With r2SCAN-L, we obtain for a neutral barium vacancy defect (site 1 of 2) in barium zirconium ruthenium oxide (Ba₃ZrRu₂O₉) (space group P6₃/mmc) (30-atom cell, μ_i = μ_i(pure element)) a formation enthalpy of 6.3 eV.
With MACE-MPA-0 (machine-learned potential), we obtain for a neutral palladium vacancy defect in intermetallic YPd₂Al₃ (space group P6/mmm) (54-atom cell, μ_i = μ_i(pure element)) a formation enthalpy of 2.4 eV.
Calculations on a neutral Ir-on-Mg antisite (next to 3 Ir and 5 Rh) in Mg4IrRh3 (space group R-3m) (32-atom cell, from the pure elements) with optB86b-vdW (remark: doubtful: it includes the strain energy of another functional's geometry) yield a formation enthalpy of 0.8 eV.
With PET-MAD-S 1.6 (machine-learned potential), we obtain for neutral interstitial gallium in intermetallic Zr₂Cu₂Ga₃ (space group P2₁/m) (28-atom cell, μ_i = μ_i(pure element)) a formation enthalpy of 1.4 eV.
Calculations on neutral magnesium on the scandium site (13-fold site) in intermetallic Mg₃Sc₄Cu (space group P4/mmm) (32-atom cell, μ_i = μ_i(pure element)) with DFT-HSE06 (remark: doubtful: it includes the strain energy of another functional's geometry) yield a formation enthalpy of 0.2 eV.
With PET-OMat-S (machine-learned potential), we obtain for a neutral silicon vacancy defect (next to 4 Si, 2 Ta and 2 V) in titanium tantalum vanadium silicide (TiTa₂VSi₈) (space group C2) (36-atom cell, μ_i = μ_i(pure element)) a formation enthalpy of 0.4 eV.
With DFT-r2SCAN, we obtain for a neutral oxygen vacancy defect (2-fold site) in potassium manganese oxide (K₃Mn₂O₈) (space group R3̄m) (26-atom cell, μ_i = μ_i(pure element)) a formation enthalpy of 2.4 eV.
Calculations on a neutral Nb vacancy in AlHfNbO6 (space group P42nm) (36-atom cell, from the pure elements) with DFT-PBEsol yield a formation enthalpy of 16.5 eV.
With OFR2, we obtain for a neutral Ag vacancy in Mg4Ag3 (space group R-3) (28-atom cell, Ag-rich) (remark: doubtful: it includes the strain energy of another functional's geometry) a formation enthalpy of 0.8 eV.
Calculations on a neutral titanium vacancy defect in intermetallic ScTi₃ (space group P6₃/mmc) (Ti-rich limit, 24-atom supercell) with DFT-HSE06 (remark: doubtful: it includes the strain energy of another functional's geometry) yield a formation enthalpy of 2.3 eV.
Calculations on neutral germanium on the aluminum site in calcium zinc aluminum germanide (Ca₂Zn₄AlGe₃) (space group P4̄m2) (40-atom cell, μ_i = μ_i(pure element)) with DFT-HSE06 (remark: doubtful: it includes the strain energy of another functional's geometry) yield a formation enthalpy of 0.1 eV.
With DFT-r2SCAN, we obtain for neutral nickel on the selenium site in a sheet of nickel diselenide (NiSe₂) (Se-rich limit, 36-atom supercell) a formation enthalpy of 2.6 eV.
Calculations on a neutral Pt vacancy (site 2 of 5) in Pt5Cu6 (space group P1) (33-atom cell, Pt-rich) with DFT-PBEsol yield a formation enthalpy of 1.4 eV.
With DFT-r2SCAN, we obtain for a neutral Ge vacancy (site 3 of 12) in Ge3Si (space group Pm) (64-atom cell, Si-rich) (remark: doubtful) a formation enthalpy of 3.3 eV.
With DFT-r2SCAN, we obtain for a neutral calcium vacancy defect (8-fold site) in calcium carbonate-IIIb (40-atom cell, μ_i = μ_i(pure element)) a formation enthalpy of 10.7 eV.
Calculations on the neutral copper interstitial in Ag₅Hg₄P₈Cl₅ (space group C2/m) (44-atom cell, μ_i = μ_i(pure element)) with DFT-HSE06 (remark: doubtful: it includes the strain energy of another functional's geometry) yield a formation enthalpy of 1.1 eV.
Calculations on neutral zirconium on the vanadium site (next to 8 Si, 2 Ti and 2 V) in ordered Zr₀.₅Ti₁.₅VSi₃ (space group Pm) (24-atom cell, μ_i = μ_i(pure element)) with rMS-RPBEl (remark: doubtful: it includes the strain energy of another functional's geometry) yield a formation enthalpy of 0.4 eV.
With DFT-HSE06, we obtain for a neutral tin vacancy defect (site 5 of 5) in ordered Sn₀.₃₁₂₅Ge₀.₅₆₂₅Si₀.₁₂₅ (space group Cm) (48-atom cell, μ_i = μ_i(pure element)) (remark: doubtful: it includes the strain energy of another functional's geometry) a formation enthalpy of 2.7 eV.
Calculations on the neutral hydrogen interstitial in ScPbIO₆ (space group P312) (27-atom cell, μ_i = μ_i(pure element)) with DFT-PBEsol yield a formation enthalpy of -0.5 eV.
Calculations on a neutral C vacancy in MoSiC2 (space group P-4m2) (32-atom cell, from the pure elements) with DFT-r2SCAN yield a formation enthalpy of 0.4 eV.
With SevenNet-l3i5+D3(BJ) (machine-learned potential), we obtain for a neutral Ir vacancy in IrAlF6 (space group R-3) (32-atom cell, from the pure elements) a formation enthalpy of 2.8 eV.
Calculations on a neutral K vacancy in KTlTe5 (space group Cm) (28-atom cell, from the pure elements) with DFT-HSE06 (remark: doubtful: it includes the strain energy of another functional's geometry) yield a formation enthalpy of 2.6 eV.
Calculations on a neutral Se vacancy (next to 1 Hg and 3 Zn) in HgZn4Se2Te3 (space group Cm) (30-atom cell, from the pure elements) with DFT-HSE06 (remark: doubtful: it includes the strain energy of another functional's geometry) yield a formation enthalpy of 1.9 eV.
With BLYP, we obtain for a neutral nickel vacancy defect (site 1 of 3) in intermetallic CoNi₃Cu₂Al₆ (space group Amm2) (24-atom cell, μ_i = μ_i(pure element)) (remark: doubtful: it includes the strain energy of another functional's geometry) a formation enthalpy of 0.7 eV.
Calculations on neutral interstitial platinum in palladium platinum germanide (PdPtGe) (space group P6₃mc) (36-atom cell, μ_i = μ_i(pure element)) with DFT-HSE06 (remark: doubtful: it includes the strain energy of another functional's geometry) yield a formation enthalpy of 1.8 eV.
Calculations on a neutral chlorine vacancy defect in Rb₂PdBr₄Cl₂ (space group I4/mmm) (36-atom cell, μ_i = μ_i(pure element)) with DFT (LDA) (remark: doubtful: it includes the strain energy of another functional's geometry) yield a formation enthalpy of 1.6 eV.
With vdW-DF-cx, we obtain for neutral interstitial hafnium in ordered Hf₀.₂₅Zr₀.₇₅O₂ (space group C222) (36-atom cell, μ_i = μ_i(pure element)) (remark: doubtful: it includes the strain energy of another functional's geometry) a formation enthalpy of 3.2 eV.
Calculations on the neutral copper interstitial in ordered Cd₀.₅Hg₀.₅Se₀.₅Te₀.₅ (space group P3m1) (48-atom cell, μ_i = μ_i(pure element)) with DFT-PBEsol (remark: doubtful) yield a formation enthalpy of 1.0 eV.
With BEEF-vdW, we obtain for neutral interstitial osmium in lead osmium oxide (PbOsO₃) (space group I4₁/amd) (40-atom cell, μ_i = μ_i(pure element)) (remark: doubtful: it includes the strain energy of another functional's geometry) a formation enthalpy of 4.9 eV.
Calculations on a neutral La vacancy in LaHCl2 (space group R3m) (28-atom cell, from the pure elements) with r2SCAN+D3(BJ) (remark: doubtful: it includes the strain energy of another functional's geometry) yield a formation enthalpy of 9.0 eV.
Calculations on the neutral hydrogen interstitial in intermetallic Zr₃PdAu₂Zn₃ (space group P6̄2m) (27-atom cell, μ_i = μ_i(pure element)) with DFT (LDA) (remark: doubtful: it includes the strain energy of another functional's geometry) yield a formation enthalpy of -0.5 eV.
Calculations on a neutral palladium vacancy defect (next to 10 Pd and 2 Pt) in intermetallic PtPd₈ (space group I4/mmm) (Pd-rich limit, 27-atom supercell) with DFT-HSE06 (remark: doubtful: it includes the strain energy of another functional's geometry) yield a formation enthalpy of 1.3 eV.